Computed values

DFT-PBEsol gives Al7As2Sb5 [R3m] (+1% uniaxial strain along [11-20]) a computed smallest direct gap of 0.296 eV.